{"compound": "NH4GaBr4", "space_group": "No. 88", "method": "HSE06+D3", "calculated electronic band gap [eV]": 4.51}
{"compound": "Li2MnZr2Br12", "space_group": "No. 162", "method": "a learned potential, quasi-harmonic to first order, on a structure that the potential relaxed and DFT didn't", "direction-averaged linear CTE at room temperature (MLIP) [×10⁻⁶ K⁻¹]": 34.0, "average Grüneisen parameter at room temperature from a machine-learning potential": 1.36, "thermal pressure coefficient αK_T at room temperature (MLIP) [MPa/K]": 1.93, "a-axis CTE at room temperature (MLIP) [×10⁻⁶ K⁻¹]": 38.6, "linear thermal expansion coefficient along the b axis at room temperature from a machine-learned potential [×10⁻⁶ K⁻¹]": 38.6, "MLIP-predicted c-axis CTE at room temperature [×10⁻⁶ K⁻¹]": 24.8}
{"compound": "BaHgIn2P2", "space_group": "No. 166", "method": "r2SCAN meta-GGA", "calculated direct band gap [eV]": 0.51}
{"compound": "SrAu2", "space_group": "No. 191", "method": "r²SCAN+rVV10", "minimum plasma energy over polarizations [eV]": 4.19, "α_sol (flat surface) [%]": 44, "−ε1/ε2 at 633 nm": 0.28, "optical reflectivity at a wavelength of 633 nm [%]": 44, "daylight transmittance at a film thickness of 10 nm [%]": 43, "absolute reflectance anisotropy between polarizations at 633 nm [points]": 51}
{"compound": "Cs2LiIrI6", "space_group": "No. 225", "method": "r2SCAN meta-GGA", "enthalpy of formation [eV/atom]": -1.01}
{"compound": "Ba4BN3H2", "space_group": "No. 166", "system": "temperature: 300", "method": "self-consistent phonons (a learned potential corrected by r²SCAN, on DFT's structure as the potential relaxed it when warm)", "lowest static phonon frequency in the supercell at room temperature (SCPH, r2SCAN-corrected potential) [cm^-1]": 15, "lowest cell-doubling ω_static (SCPH, 300 K, r2SCAN-corrected MLP) [cm^-1]": 15, "lowest static optical phonon frequency at Γ (SCPH, r²SCAN-corrected potential, 300 K) [cm^-1]": 23, "static frequency of the softest zone-centre optic mode, when that mode is polar, from SCPH at room temperature using an r²SCAN-corrected interatomic potential [cm^-1]": 23, "σ^A (300 K, SCPH, r²SCAN-corrected ML potential)": 0.25, "F_vib(300 K, SCPH, r2SCAN-corrected MLIP) [meV atom⁻¹]": 13.2}
{"compound": "BaPb2Sb2", "space_group": "R3m", "method": "r²SCAN+rVV10", "enthalpy of formation [eV/atom]": -0.55}
{"compound": "LuIn2", "space_group": "No. 65", "method": "r2SCAN meta-GGA", "cell volume per atom [Å³ per atom]": 24.1}